Crystal  Case  Functional  Remark  Result
beta-trisilicon tetranitride  phosphorus replacing silicon next to phosphorus replacing silicon (PSi–PSi), μ$_{tot}$(q = -1) = 1 μB, μ$_{tot}$(q = -2) = 0 μB  DFT-r2SCAN  it has rearranged away from the named sites; one charge is never the lowest (negative U); such values missed their lab check  spectral width of the emission at T = 0 K (h⁺ capture, initial q = -2) 0.63 eV
one additional Cl atom incorporated in an amorphous Ta$_{75}$Si$_{25}$ matrix  one cell, most favorable site, Ta–2.35/2.38/2.38/2.40/2.47/2.48 Å  DFT-r2SCAN  a most stable site has a host atom moved to another place, and a lower one may have been missed; a learned potential made the glass  QTAIM charge on Cl -1.18 e; Cl partial volume (approx.) 12.5 Å³; maximum host-atom displacement (Si atom) 1.95 Å
partially F-terminated AlN(0001) (three F to every four top Al atoms)  surface Al atom (bonded to 3 N and F; 1.8 Å below the adsorbate-free surface's top heavy atom; one of 2 alike) beside reacted HBr (split into Br (on Al) and H (on F)), θ = 1.00 nm⁻²  r²SCAN ΔSCF on r²SCAN+rVV10 geometries  its lab check passed, but had no case like this; the slab has an unscreened polarization field; other products may be lower  Al 2p3/2 XPS shift due to final-state effects, measured from the substrate's own peak 0.28 eV
shorted MIM structure of (001)-oriented P4mm PbZr$_{0.5}$Ti$_{0.5}$O$_3$ with (101)-oriented, oxygen-terminated RuO$_2$ plates  11 cation planes thick, ending in (Zr,Ti)O2, ordered alloy, rutile RuO2 strained to fit the film, abrupt single-domain model  r²SCAN+rVV10  this method missed its lab check; the electrode is strained by up to 5.5%; an electrode reconstructed; sensitive to spin; includes any change in the interface's bonding  change in electron barrier height on polarisation reversal (pointing away from the electrode minus towards it) 1.18 eV; effective charge-screening length l$_{eff}$ 0.083 Å
amorphous Ga-Zn oxide (Ga:Zn = 1:1)  Zn atom (bonded to 4 O at 1.95 to 2.13 Å), defect-free, quenched sample 6  r²SCAN with semicore states  such values missed their lab check; a learned potential made the glass  ⁶⁷Zn NMR quadrupolar coupling parameter C_Q 20.1 MHz
first transition state in the aqueous cleavage of the Si-C bond of Si(OH)3-CH2SiH3 (a cluster model of SiC or SiCO) by water  6 further explicit waters, in pure water, associative path; at this point: Si-O forms  ωB97M-V/SMD//B3LYP-D4  -  Si-C Wiberg bond order (bond to the leaving group) 0.78; IAO partial charge of the central Si 1.81 e; leaving-carbon IAO charge -1.12 e; Si-O WBO (bond being formed) 0.17
aqueous [Ti(C6H4O2)2(OH)2]²⁻  distorted octahedral, singlet, ligand bound by 4 phenolic O; ligand, in any protonation state: catecholate  ωB97M-V/SMD//B3LYP-D4 with no outer waters  -  lowest Wiberg bond order from Ti to the ligand's phenolic O 0.53; highest Wiberg bond order from Ti to the ligand's phenolic O 0.61; lowest Wiberg index between titanium and a hydroxo ligand 0.75; largest Ti–hydroxide Wiberg bond order 0.81
bare GaP(110)  etch step *PH2 + *PH → *P + PH3(g) (PH3 forming from PH2 and a neighbouring PH; once the site has reacted with 3 HBr), 1.25 nm² cell  rev-vdW-DF2//r²SCAN+rVV10  not checked against measurements; the initial surface may have a lower form; the product's form varies between like surfaces  reverse activation barrier with respect to the adsorbed final state 0.80 eV